| Formula | Symmetry | Theory | Result |
|---|---|---|---|
| Ti6CuTe2 | P-62m | HISS | mean atomic volume 17.2 A^3/atom |
| ordered Hg<sub>0.125</sub>Cd<sub>0.125</sub>Zn<sub>0.75</sub>Se | P-42m | r²SCAN | electron effective mass m* 0.11 m₀ |